Computed values

splitting of SiF(CH3)2* into co-products SiFCH3* and CH3* on the (111) face of platinum by RPBE//rev-vdW-DF2 (remark: not checked against measurements) => reaction energy (each species adsorbed separately) -0.43 eV
alpha-aluminum(III) oxide in R-3c, zirconium-nitrogen pair (Zr_Al–N_O), charge -1, spin 1/2, about C1 symmetry, nucleus: Al with 6 O at 1.81 to 1.99 Å, 3.58 Å from the atom with the most spin by r²SCAN on HSE06 geometries => quadrupole coupling eQVzz/h of ²⁷Al -4.27 MHz, net spin on the atom (in its Voronoi cell) 0.003 electrons
single Mg adatom at a close-packed step of W(110) by transition-state theory on PBEsol with r²SCAN+rVV10's prefactor (remark: the same calculation in r2SCAN+rVV10 missed its lab check on barriers) => rate per path of hopping along the step's foot (25 °C) 1e+08 s⁻¹, rate per path of hopping along the step's foot (100 °C) 8.3e+08 s⁻¹, rate per path of hopping along the step's foot (250 °C) 9e+09 s⁻¹, rate per path of hopping along the step's foot (400 °C) 3.4e+10 s⁻¹
a 5-atom Fe cluster on monolayer 1T-HfS2, lowest form found, unreacted with the surface by GGA-PBEsol (remark: the same calculation in r2SCAN+rVV10 missed its lab check; a cluster reacted with the surface in this method; the flat form isn't level) => binding energy per atom against isolated adatoms (positive if bound) -0.39 eV, energy to detach one atom as an isolated adatom -0.92 eV, energy per atom relative to the bulk metal 1.37 eV, binding energy per atom against free atoms (positive if bound) 4.28 eV